Calculated properties

gaseous SiH2(nBu), name: butyldihydridosilicon
functional: ωB97M-V//ωB97X-D3(BJ)
change in the cation's energy on relaxing from the neutral's geometry: -1.28 eV
change in the anion's energy on relaxing from the neutral's geometry: -0.60 eV

gaseous TiCl3(O2CH), name: trichloro(formato)titanium
functional: ωB97M-V//ωB97X-D3(BJ)
change in the cation's energy on relaxing from the neutral's geometry (the cation is rearranged): -0.78 eV
change in the anion's energy on relaxing from the neutral's geometry: -0.54 eV

gaseous Ti(NH2)3(NMe2), name: triamido(dimethylamido)titanium
functional: ωB97M-V//ωB97X-D3(BJ)
change in the cation's energy on relaxing from the neutral's geometry: -0.96 eV

gaseous AlCl3(OH2), name: aquatrichloroaluminium
functional: ωB97M-V//ωB97X-D3(BJ)
change in the cation's energy on relaxing from the neutral's geometry: -0.78 eV
change in the anion's energy on relaxing from the neutral's geometry (the anion is in loosely held pieces): -0.36 eV

gaseous MgFCl, name: chlorofluoromagnesium
functional: ωB97M-V//ωB97X-D3(BJ)
change in the cation's energy on relaxing from the neutral's geometry: -0.34 eV
change in the anion's energy on relaxing from the neutral's geometry: -0.41 eV

gaseous La(NH2), name: amidolanthanum
functional: ωB97M-V//ωB97X-D3(BJ)
remark: not a one-electron transition, so may not be a spectrum's first strong band
change in the cation's energy on relaxing from the neutral's geometry: -0.03 eV

gaseous SnHMe2, name: hydridodimethyltin
functional: ωB97M-V//ωB97X-D3(BJ)
change in the cation's energy on relaxing from the neutral's geometry: -0.88 eV
change in the anion's energy on relaxing from the neutral's geometry: -0.59 eV

gaseous TaF3, name: tantalum trifluoride
functional: ωB97M-V//ωB97X-D3(BJ)
change in the cation's energy on relaxing from the neutral's geometry: -0.11 eV
change in the anion's energy on relaxing from the neutral's geometry: -0.42 eV